Simulation summary

Task: estimate the r²SCAN+rVV10 result for N_O (4-fold site) in HgWO4 (mercury tungstate) (space group C2/c) (1 out of 16) (remark: doubtful: it includes the strain energy of another functional's geometry).
Answer: substitution energy 4.28 eV

Task: estimate the PBEsol+D3 result for As_Te (next to 3 Cd and 1 Mg) in MgCd3S3Te (space group Cm) (1 out of 4) (remark: doubtful: it includes the strain energy of another functional's geometry).
Answer: substitution energy 1.08 eV

Q: What does GGA-PBEsol give for Ni substituting for V in AlB2-type VB2 (space group P6/mmm) (1 in 8)?
A: The substitution energy is 3.04 eV.

Task: estimate the LAK result for Te_P in NiAs-type aluminum phosphide (1 out of 18) (remark: doubtful: it includes the strain energy of another functional's geometry).
Answer: substitution energy 0.91 eV

Q: What does r²SCAN give for In_V (site 1 of 2) in V4GaSiN2 (space group P-6m2) (1 out of 16)?
A: The substitution energy is 4.31 eV.

Q: What does r²SCAN give for Zr_Mo in Mo (molybdenum) (1 out of 32) (remark: doubtful)?
A: The substitution energy is -0.18 eV.

Q: What does SOGGA give for Re_Cu (site 1 of 2) in kesterite-type CZTSe (1 out of 10) (remark: doubtful: it includes the strain energy of another functional's geometry)?
A: The substitution energy is 3.32 eV.

Q: What does SOGGA11 give for Mo_Pt in fct CoPt (1 out of 16) (remark: doubtful)?
A: The substitution energy is 0.42 eV.

Task: estimate the HSE result for Cd_Zn in chalcopyrite zinc tin arsenide (space group I-42d) (1 out of 8) (remark: doubtful: it includes the strain energy of another functional's geometry).
Answer: substitution energy 0.38 eV

Task: estimate the GGA-PBEsol result for K_Sr in SrRuCoAs2 (space group I-4m2) (1 out of 5).
Answer: substitution energy 1.28 eV

Q: What does HSE give for F substituting for O in Ba2HfNbO6 (space group I4/mmm) (1 in 18) (remark: doubtful: the cell isn't fully relaxed)?
A: The substitution energy is 1.07 eV.

Task: estimate the r²SCAN result for W_V in body-centered cubic vanadium (1 out of 32).
Answer: substitution energy -0.18 eV

Q: What does r²SCAN give for Au substituting for Pt (8-fold site) in YPt3As (space group I4mm) (1 in 15)?
A: The substitution energy is 0.98 eV.

Task: estimate the HSE result for Au_Ge (site 1 of 2) in Ge (germanium) (space group P4_32_12) (1 out of 48) (remark: doubtful: it includes the strain energy of another functional's geometry).
Answer: substitution energy 1.37 eV

Q: What does r²SCAN+rVV10 give for Zn substituting for Ni in CaYNi2As2 (space group P63/mmc) (1 in 12)?
A: The substitution energy is 0.29 eV.

Q: What does r²SCAN give for Nb_Ti (site 2 of 4) in Ti4Cu3Al (space group P4mm) (1 out of 16)?
A: The substitution energy is 0.43 eV.